Calculated properties

r²SCAN+rVV10 predicts that NO adsorbed on α-cristobalite SiO2(101) with 4.9 single silanols per nm² (coverage 0.61 per nm², intact) has a shortest hydrogen bond (O-H···N, from the surface's H to the acceptor) of 2.22 Å and a largest change in N-O bond length on adsorption of -0.002 Å.